{"formula": "gas-phase reaction InF2Cl → InF2 + Cl", "xc": "ωB97M-V//PBE0-D3(BJ)", "remark": "not checked against measurements", "BDE_298 [kJ/mol]": 354.7, "ΔG_rxn at 298 K and 1 bar [kJ/mol]": 316, "ΔG_rxn at 500 K and 1 bar [kJ/mol]": 290, "ΔG_rxn at 700 K and 1 bar [kJ/mol]": 263}